Calculated properties

With RPBE on r2SCAN geometries, we obtain for slip by 1/2[11-1] on the (112) plane in RuSi in Pm-3m, No. 221 (remark: not checked against measurements) a generalised stacking fault energy at complete slip, with relaxation restricted to the normal direction of 1666 mJ/m².